Q: What does r2SCAN+rVV10 give for the reaction Ni(CO)4 → Ni(CO)3* + CO* (dissociative adsorption) on bare Ta(110) (1.23 nm² cell)?
A: The TS bond length of the Ni–C bond that is cleaved is 2.66 angstrom and the lower bound on the imaginary frequency of the transition state is 56 cm^-1.